Computed values

At the DFT (r2SCAN) level, an O atom (bonded to 1 In, 1 Ga and 2 Zn; 3.19 Å from the defect) at an O vacancy (charge 0; the missing O was bonded to 1 In and 3 Zn; nearest metals Zn at 1.5 Å, Zn at 1.7 Å, Zn at 1.8 Å, In at 2.3 Å and Zn at 3.3 Å) in a-InGaZnO (In:Ga:Zn = 1:1:4) (remark: such values missed their lab check; a learned potential made the glass) shows a ¹⁷O C_Q of 4.20 MHz and a quadrupolar asymmetry of 0.50. According to LAK on r2SCAN geometries, an O atom (bonded to 1 In, 2 Ga and 1 Zn; 3.53 Å from the defect) at interstitial H (charge +1; as a hydroxyl; nearest metals In at 2.5 Å, In at 2.7 Å, Ga at 2.7 Å, Ga at 2.9 Å and In at 3.1 Å) in InGaZnO₄ in the amorphous phase (remark: such values missed their lab check; a learned potential made the glass) has a ¹⁷O C_Q of -2.20 MHz. According to HSE06 on r2SCAN geometries, an O atom (bonded to 3 In at 2.04 to 2.06 Å) in a-InGaZnO (In:Ga:Zn = 2:1:1) (melt-quench model no. 4, without defects) (remark: such values missed their lab check; a learned potential made the glass) has a ¹⁷O C_Q of 5.15 MHz. According to DFT (r2SCAN), an O atom (bonded to 2 In and 1 Zn; to 3 In and 1 Zn without the defect; 3.63 Å from the defect) at an O vacancy (charge +2; the missing O was bonded to 1 In and 2 Zn; nearest metals In at 2.4 Å, Zn at 2.4 Å, Zn at 2.7 Å, In at 3.6 Å and In at 3.7 Å) in amorphous InZnO_x (In/Zn = 5/1) (remark: such values missed their lab check; a learned potential made the glass) has a ¹⁷O C_Q of 4.71 MHz and a quadrupolar asymmetry of 0.59. At the HSE06 on r2SCAN geometries level, an O atom (bonded to 2 In and 2 Zn; 3.87 Å from the defect) at interstitial H (charge -1; as H on metal; nearest metals In at 1.9 Å, In at 1.9 Å, In at 2.5 Å, In at 2.8 Å and Zn at 3.3 Å) in amorphous In-Ga-Zn oxide (In:Ga:Zn = 5:1:3) (remark: such values missed their lab check; a learned potential made the glass; usually not the lowest form at this charge) shows a ¹⁷O C_Q of 2.23 MHz. According to DFT (r2SCAN), an O atom (bonded to 4 In and 1 Ga; 3.43 Å from the defect) at interstitial H (charge +1; as a hydroxyl; nearest metals In at 2.6 Å, In at 2.7 Å, In at 2.8 Å, Ga at 2.9 Å and In at 3.5 Å) in amorphous In-Ga oxide (In:Ga = 3:1) (remark: such values missed their lab check; a learned potential made the glass) has a ¹⁷O C_Q of 2.22 MHz and a quadrupolar asymmetry of 0.19. According to DFT (r2SCAN), an O atom (bonded to 1 In and 3 Zn at 2.00 to 2.08 Å) in a-InGaZnO (In:Ga:Zn = 4:2:3) (melt-quench model no. 5, without defects) (remark: such values missed their lab check; a learned potential made the glass) has a ¹⁷O C_Q of -2.02 MHz and a quadrupolar asymmetry of 0.84. According to HSE06 on r2SCAN geometries, an O atom (bonded to 2 In and 2 Ga; 3.56 Å from the defect) at interstitial H (charge +1; as a hydroxyl; nearest metals Ga at 2.5 Å, Zn at 2.7 Å, In at 2.8 Å, Ga at 3.4 Å and Ga at 3.4 Å) in a-InGaZnO (In:Ga:Zn = 1:3:2) (remark: such values missed their lab check; a learned potential made the glass) has a ¹⁷O C_Q of -2.46 MHz.